Simulation summary

Formula & Space group & Theory & Result \\
\hline
Cu2GaCl6 & P-1 & r2SCAN+rVV10 & electron density of states mass 7.0 m_e; effective density of conduction states at 300 K 4.7e+20 per cm³; distance to the next conduction band of its spin 2.66 eV; hole mass 3.3 m_e; hole density of states mass 3.8 m_e; effective density of valence states at 300 K 1.9e+20 per cm³ \\
Nb4GaC2As & P-6m2 & r²SCAN & plasma frequency 4.25 eV; rms Fermi velocity 5.50 ×10⁵ m/s; resistivity times mean free path 15.9 ×10⁻¹⁶ Ω m²; lowest plasma frequency 2.33 eV; highest plasma frequency 4.93 eV; resistivity times mean free path along best axis 12.0 ×10⁻¹⁶ Ω m² \\
AuTaTe5 & Cmcm & r2SCAN+rVV10 & colour CIELAB (L*) 74; colour CIELAB (a*) 1; colour CIELAB (b*) 10; colour CIELAB (C*) 10 \\
LaNiPdAl & R3m & r²SCAN & quadrupole coupling size (Ni) 15.1 MHz; highest NQR line (Ni) 7.56 MHz; field gradient Vzz (Pd) 11.8 ×10²¹ V/m²; field gradient's asymmetry (Pd) 0.00; quadrupole coupling size (Pd) 188 MHz; highest NQR line (Pd) 56.3 MHz \\